Calculations on NaCl-type BaS (external pressure of 1.5 GPa) with LDA yield a bulk modulus of 58 GPa. When BaS (Fm-3m) at ambient pressure is measured, the bulk modulus is 55.6 GPa.

Calculations on beta-Sn in I41/amd with PET-OMAD-S (machine-learned potential) yield a bulk modulus of 54 GPa. Experimentally, it has a bulk modulus of 58.2 GPa (β, 293 K).

With PBEsol, we obtain for GaBPSb in #156 a bulk modulus of 91 GPa.

With PET-MAD-S 1.6 (machine-learned potential), we obtain for L10 PtZn in #123 a bulk modulus of 179 GPa.

Calculations on zinc-blende CdTe in F-43m with PBEsol yield a bulk modulus of 41 GPa. In experiments on it, the bulk modulus is 42.1 GPa.

With PBEsol, we obtain for Ga2AlN3 in #156 a bulk modulus of 193 GPa.

Calculations on ordered AuAl0.75Ga1.25 in #215 with PET-OMAD-S (machine-learned potential) yield a bulk modulus of 92 GPa.

With PET-OMAD-S (machine-learned potential), we obtain for NaCl-type ScP a bulk modulus of 99 GPa.